{"formula": "Ti2VPd", "sg": "Fm-3m", "xc": "r2SCAN meta-GGA", "formation energy [eV per atom]": -0.26}
{"formula": "MnFeAl", "sg": "P4/nmm, #129", "xc": "r2SCAN meta-GGA", "formation energy [eV per atom]": -0.19}
{"formula": "Sr2Ni5Cu12", "sg": "R-3m", "xc": "r2SCAN meta-GGA", "formation energy [eV per atom]": -0.01}
{"formula": "Bi6TeO12", "sg": "R-3", "xc": "r2SCAN meta-GGA", "formation energy [eV per atom]": -1.28}
{"formula": "L21 Ru₂CrGe", "xc": "r2SCAN meta-GGA", "formation energy [eV per atom]": -0.30}
{"formula": "Ba₂MnTiO₆", "sg": "R3̄m, #166", "xc": "r2SCAN+U", "formation energy [eV per atom]": -2.96}
{"formula": "Ag₂AlBS₄", "sg": "I4̄, #82", "xc": "r2SCAN meta-GGA", "formation energy [eV per atom]": -0.61}
{"formula": "GaAlAsP", "sg": "Cc, #9", "xc": "r2SCAN meta-GGA", "formation energy [eV per atom]": -0.58}
{"formula": "LaIr2", "sg": "Fd-3m", "xc": "r2SCAN meta-GGA", "formation energy [eV per atom]": -0.78}
{"formula": "MgAl₂SiN₄", "sg": "Pc, #7", "xc": "r2SCAN meta-GGA", "formation energy [eV per atom]": -1.47}
{"formula": "ScFe₆Ge₄", "sg": "R3̄m, #166", "xc": "r2SCAN meta-GGA", "formation energy [eV per atom]": -0.23}
{"formula": "NaLiCdO₂", "sg": "P3m1, #156", "xc": "r2SCAN meta-GGA", "formation energy [eV per atom]": -1.47}